amorphous In-Ga oxide (In:Ga = 1:1), O atom (of a hydroxyl; neighbours Ga at 1.91 Å (which has 5 O), Ga at 2.03 Å (5 O), In at 2.63 Å (7 O); H at 0.985 Å; 0.99 Å from the defect) at interstitial H (charge -1; as a hydroxyl; nearest metals Ga at 2.5 Å, Ga at 2.5 Å, Ga at 2.5 Å, In at 2.5 Å and Ga at 3.1 Å); LAK ΔSCF on r²SCAN geometries (remark: a learned potential made the glass; metals trap two of the electrons, and in HSE06 such forms are almost never as stable as charge +1; includes a lasting rearrangement of the glass; without the cell's charged background, about 0.2 eV higher per unit of positive charge); O 1s core-level binding energy shift relative to the O average in the defect-free film: 1.19 eV
In₂O₃ in the amorphous phase, O atom (bonded to 3 In; 3.76 Å from the defect) at interstitial H (charge -1; as a hydroxyl; nearest metals In at 2.2 Å, In at 2.4 Å, In at 2.5 Å, In at 3.0 Å and In at 3.4 Å); DFT (r2SCAN) (remark: not checked against measurements; a learned potential made the glass; it may ionize in a larger cell; metals trap two of the electrons, and in HSE06 such forms are almost never as stable as charge +1; without the cell's charged background, about 0.2 eV higher per unit of positive charge; with the core hole its sign may differ); initial-state O 1s core-level binding energy shift relative to the O average in the defect-free film: -0.05 eV; change in the atom's initial-state O 1s binding energy on introducing the defect: -0.19 eV
gaseous iBu, name: isobutyl radical; ωB97M-V without VV10//ωB97X-D3(BJ); net dipole moment: 0.35 D
W adatom on free-standing 1L 1H-MoSe₂ with one top-face Se atom exchanged for O; rev-vdW-DF2 on r²SCAN+rVV10 geometries (remark: not checked against measurements; the top is a crossing of two electronic states; a trap on the path costs more to leave; from below, a trap on the path costs more to leave; this method shows no barrier at that structure); bottom-to-top penetration barrier (E_b) from the as-landed adsorbed state: -0.02 eV
sinoite (Si₂N₂O), vacancy–H complex (V_O–Hᵢ), in its lowest form at each charge; DD-r²SCAN (remark: not checked against measurements); (1-/2-) CTL above the VBM: 7.43 eV; pressure coefficient of ε(-1/-2) − E_V: 33 meV/GPa; pressure coefficient of the energy separation from the (-1/-2) level up to the CBM: 30 meV/GPa
HF on the 2×1 reconstructed Si(100) surface terminated by one Cl per dimer atom, coverage 0.85 per nm², intact; RPBE-D3//r²SCAN+rVV10 (remark: not checked against measurements); E_ads (negative for stable adsorption): -0.07 eV
La vacancy on the Si-terminated (112) surface of ThSi₂-type LaSi₂, ideal cut, lowest-energy termination; DFT (r2SCAN) (remark: this method missed its lab check on pure metals' adatoms; a lower path may exist; this ideal face wouldn't be stable in equilibrium); migration barrier across [1̄10]: 1.81 eV; sum of formation and migration energies for diffusion across [1̄10], stoichiometric composition at 300 °C: 2.28 eV
cadmium-doped Hf₀.₅Zr₀.₅O₂, antipolar orthorhombic phase (Pbca), 6.25% of cation sites doped, 3.12% of oxygen sites vacant as compensation, stress-free, one quasi-random Hf15Zr15Cd2O62 cell; DFT (LDA) (remark: not checked against measurements); relative energy with respect to the ferroelectric Pca2_1 phase: -18.3 meV per formula unit
the gas-phase dissociative ionization e⁻ + Ga(NMe2)2 → Ga(NMe2) + NMe2⁺ + 2 e⁻; B2GP-PLYP-D3(BJ)//ωB97X-D3(BJ) (remark: not checked against measurements; a ground state's spin is unsure; the ion is taken intact, though it has a lower isomer); thermochemical threshold at 0 K: 9.88 eV
bare (111)-oriented rhodium surface, surface Rh atom (bonded to 9 Rh, and to Cl of the adsorbate; 0.1 Å above the adsorbate-free surface's top heavy atom) beside intact adsorbed HfCl4, coverage 1.01 per nm²; r²SCAN on r²SCAN+rVV10 geometries; ground-state q_Bader(Rh): 0.07 e; net Bader charge of the core-ionized rhodium atom, core-hole charge included: -0.05 e
Cu (space group Fm3̄m, #225), surface step with line direction [11̄0] on the (110) plane, unreconstructed, one layer high, from the vicinal (7 7 -1) surface with terraces 12.5 Å wide; r²SCAN+rVV10 on rescaled PBEsol geometries (remark: rough, as it depends on the slab's thickness; such dipoles came out smaller than the few measured ones); step-edge dipole p_step per unit cell along the step (positive if the work function drops): -0.030 D
amorphous phase of Ru₆₅Al₃₅, melt-quenched; LDA on PBEsol geometries (remark: a learned potential made the glass); DOS at the Fermi level: 0.84 states/(eV atom)
amorphous InGaZnO4 (cooled at 270 K/ps), In atom (bonded to 5 O; 3.52 Å from the defect) at an O vacancy holding one H (charge +1; as H on metal; the missing O was bonded to 2 In and 1 Ga; nearest metals Ga at 1.9 Å, In at 2.1 Å, In at 2.5 Å, Ga at 3.5 Å and In at 3.5 Å); HSE06 on r²SCAN geometries (remark: such values missed their lab check, which had only other elements; a learned potential made the glass; the sign means little, as η is near 1); ¹¹⁵In nuclear quadrupole coupling constant (C_Q): 189 MHz
amorphous SiO₂ surface with OH groups at a density of 4.1 nm⁻², following the adsorption step Ru(PhEt)(Et-chd) + O-H* → O-Ru(PhEt)(Et-chd·H)*, H2 adsorbed, 1.45 nm² cell; transition-state theory on rev-vdW-DF2//r²SCAN+rVV10 (remark: not checked against measurements; one patch of a glass that a learned potential made; the precursor's own reaction is doubtful; the slab has a lower form); log10 of the first-order rate constant for molecular desorption in s⁻¹ at 450 °C: 13.2
O vacancy in a stack of amorphous HfO2 and amorphous SiO2 between TiN(001) electrodes with 1.7 more O per nm², 2.1 Å from the electrode's outer plane at interface 1 (with the amorphous HfO2), at a site bonded to 2 Hf + 1 Ti, 8.6×10¹³ per cm²; hybrid DFT (HSE06) (remark: one site in one model; the defect moves or rebonds away from this site; only its sign was checked against measurements); Δφ_bn (positive if EWF rises): 0.03 eV
the reaction CHC* → C2* + H* on Ru(0001); optB88-vdW//rev-vdW-DF2 (remark: not checked against measurements); energy of reaction with all species adsorbed separately: 0.52 eV